G₀W₀@HSE06 run on orthorhombic In2BaSb4 (Pnma, No. 62) finished: smallest direct quasiparticle gap from G0W0 on top of HSE06 = 0.70 eV, minimum direct gap minus fundamental gap (G0W0 on HSE06) = 0.09 eV [measured: band gap 0.1 eV (approximate)]
r2SCAN+rVV10 run on (1-10)-oriented triclinic P4O7Se surface (P-1, No. 2) finished: surface formation energy = 0.15 J/m^2
DFT-r2SCAN run on NaMgH3 (Pnma) finished: magnetic moment per atom = 0.00 Bohr magnetons per atom
DFT-HSE06 run on Ba9Cu2Zn4O14 (C2/m) finished: theoretical lowest direct bandgap = 3.35 eV, density ρ = 5.94 g/cm3, energy relative to the most stable decomposition products = 6 meV per atom
r2SCAN+DMFT at 600 K with a fixed double counting run on tetragonal Ga2CoHf (I4mm, No. 107) finished: magnetic-ion PDOS normalized to the total DOS at the poorer DMFT gap edge (0 when the gap is absent or determined by a wide band) = 0.00 %
DFT-r2SCAN run on monoclinic Ru2Mo (C2/m, No. 12) finished: density ρ = 11.62 g/cm3, energy relative to the most stable decomposition products = 53 meV per atom, cohesion energy = 6.07 eV atom⁻¹, electronic DOS g(E_F) = 0.75 per eV per atom
DFT-r2SCAN run on KI (Fm-3m), (110) surface finished: surface formation energy = 0.17 J/m^2 [measured: KI (Fm-3m): surface energy 0.139 J/m² ((001) face, extrapolated to 0 K, cleavage or contact angle)]
r2SCAN+D4 run on orthorhombic P4Se5 (Pna21, No. 33) finished: density ρ = 3.55 g/cm3, energy relative to the most stable decomposition products = 9 meV per atom
DFT-r2SCAN run on Tc2Si (I4/mmm) finished: volume = 13.2 Å^3/atom
r2SCAN+U run on trigonal NiAsO3 (P-31m, No. 162) finished: density ρ = 4.80 g/cm3, energy relative to the most stable decomposition products = 89 meV per atom
DFT-r2SCAN run on TmMn6Sn6 (P6/mmm), (10-13) surface (remark: perhaps lowered by a distortion) finished: surface formation energy = 1.03 J/m^2
a photovoltaic cell's simulation (drift-diffusion, with HSE06's gap and AMSET on r2SCAN's bands) run on cubic LiSiB (F-43m, No. 216) finished: power conversion efficiency under 638 nm laser illumination = 0.00 %
DFT-r2SCAN run on orthorhombic VAlCa2O5 (Ima2, No. 46) finished: volume = 11.9 Å^3/atom
DFT-r2SCAN run on Ag3Au3In (P63/m), (12-30) surface finished: E_vac − E_F = 4.65 eV
r2SCAN+rVV10 run on zinc-blende calcium monotelluride finished: theoretical lowest direct bandgap = 3.45 eV
spin-polarised G₀W₀@HSE06 run on monoclinic VB2O4 (C2/c, No. 15) finished: height of the lowest empty d state above the conduction band bottom from one-shot GW on top of HSE06 = 0.00 eV